{"compound": "lanthanum tin oxide (La2SnO5)", "space_group": "Pbam", "system": "(100) slab, thickness t = 9.8 Å", "method": "TASK", "E_vac − E_CBM [eV]": 2.18}
{"compound": "cesium potassium sodium telluride (CsKNa2Te2)", "space_group": "P-3m1", "system": "(10-10) slab, thickness t = 18.5 Å", "method": "GGA-PBEsol", "E_vac − E_CBM [eV]": 2.75}
{"compound": "InGa2As2Sb", "space_group": "Imm2", "system": "(100) slab, thickness t = 8.4 Å", "method": "r²SCAN", "E_vac − E_CBM [eV]": 3.78}
{"compound": "InHBr", "space_group": "C2/m", "system": "(110) slab, thickness t = 12.7 Å", "method": "LDA", "remark": "doubtful: the cells may differ in a second way, such as a distortion that only some of them made, so their differences needn't come from the stated change", "E_vac − E_CBM [eV]": 3.49}